Computed values

TaMnB4 (space group R3m) by DFT-PBE (remark: doubtful: it includes the strain energy of another functional's geometry) => ΔHf -0.44 eV per atom
TaWN2 (space group Imm2) by DFT-PBEsol => ΔHf -0.85 eV per atom
Hf2NiCu (space group Amm2) by DFT-PBE (remark: doubtful: it includes the strain energy of another functional's geometry) => ΔHf -0.28 eV per atom
Ti2NbCN2 (space group Imm2) by optB88-vdW => ΔHf -1.47 eV per atom